DFT results

Zr5Ti3N8 [P4/mmm, No. 123], W-for-Zr substitution (site 1 of 3), dopant: W, 20%; BEEF-vdW; electronic density of states near the Fermi level (within about 0.4 eV): 0.428 states/eV per atom
CaLa2InO [P4/mmm, No. 123], neutral antisite In on the La sublattice, cell size N_atoms = 30; HISS; electronic density of states near the Fermi level (within about 0.4 eV): 0.391 states/eV per atom
LaY2ScIn4 [R-3m]; OFR2; electronic density of states near the Fermi level (within about 0.4 eV): 0.706 states/eV per atom
Sb4SeTe5 [Imm2, No. 44]; DFT-LDA (remark: doubtful: the cells may differ in a second way, such as a distortion that only some of them made, so their differences needn't come from the stated change); electronic density of states near the Fermi level (within about 0.4 eV): 0.592 states/eV per atom